HfZrO4 (space group No. 7), titanium dopant on a hafnium site (Ti(Hf)), polar orthorhombic phase, Hf and Zr in alternate (001) planes, charge +2, spin 1, about C1 symmetry, nucleus: Zr with 7 O at 2.10 to 2.23 Å, 2.19 Å from the atom with the most spin by DD-PBE0 on HSE06 geometries (remark: not checked against measurements; a lower, rearranged state exists; the sign means little, as η is near 1) → ⁹¹Zr nuclear quadrupole coupling constant (NQCC) 17.6 MHz
m-ZrO2, hydrogen–fluorine complex (H(i)–F(i)), charge -1, spin 1/2, about C1 symmetry, nucleus: Zr with 7 O at 2.05 to 2.28 Å, 5.74 Å from the atom with the most spin by DD-PBE0 on HSE06 geometries (remark: not checked against measurements; this charge is never the stable one) → ⁹¹Zr nuclear quadrupole coupling constant (NQCC) -22.9 MHz